## orthorhombic Sr$_7$Pd$_2$Ag$_2$ (#44)
mBEEF results
DOS near E$_F$ (about ±0.4 eV): 0.591 states/eV per atom

## rhombohedral Co$_2$AuSn$_4$ (#166), (0001) surface plane, d$_{slab}$ = 9.0 Å
PBEsol+DMFT results
largest local d moment surviving at long times in the paramagnet: 0.154 μ_B
maximum short-time (τ = 0) d-shell moment: 1.391 μ_B
quasiparticle mass enhancement factor m*/m$_b$: 1.270

## CsAsF4 (C2)
B1WC results
calculated E$_{gap}$: 6.16 eV

## BeAg2Cl4 (I-42m)
PET-OMAD-S (machine-learned potential) results
enthalpy of formation: -0.87 eV/atom